Calculated properties

[PBE0] magnesium titanium trioxide (MgTiO3) in P4mm, No. 99: calculated smallest direct gap = 5.677 eV; vs experiment: MgTiO3 (geikielite, R-3): band gap 3.7 eV
[r2SCAN] CuLaOTe in P4/nmm, No. 129: calculated smallest direct gap = 1.511 eV; vs experiment: band gap 2.3 eV (ZrCuSiAs type)
[HSE06] MgPb3SnTe5 in R3m, No. 160: calculated smallest direct gap = 0.979 eV
[LDA] C32H30O8S2 in P-1, No. 2, at 1 GPa: calculated smallest direct gap = 0.687 eV
[r2SCAN] body-centered cubic trisilver phosphate, -1.6% uniaxial strain along [001]: calculated smallest direct gap = 0.671 eV
[PBEsol] AgLi2InF6 in R3: calculated smallest direct gap = 1.884 eV
[SCAN] AlB6N7 in R3, No. 146: calculated smallest direct gap = 4.540 eV
[LDA] Al3B2Sb5 in I-4m2: calculated smallest direct gap = 0.163 eV
[HSE06] KMg4PAs2 in P4/mmm, No. 123: calculated smallest direct gap = 2.010 eV, directionally averaged hole effective mass (harmonic mean) = 0.612 m0
[MS-PBEl] SrBi2O6 in P-31m, No. 162, at 7.5 GPa: calculated smallest direct gap = 1.886 eV
[HSE06] Cd3Mg2Se4Te in Imm2, No. 44: calculated smallest direct gap = 1.684 eV, directionally averaged hole effective mass (harmonic mean) = 0.494 m0
[B3PW91] BiSb3P4Se4 in P1, No. 1, on the lattice of BiSb3P4S4: calculated smallest direct gap = 1.607 eV